Computed values

GGA-PBE gives rhombohedral NaLiSbNbO6 (space group No. 146) (remark: doubtful: the cell and its end members may not have kept one structure) an excess enthalpy over a mechanical mixture of R3 Li2SbNbO6 and R3 Na2SbNbO6 of 19.09 meV atom⁻¹.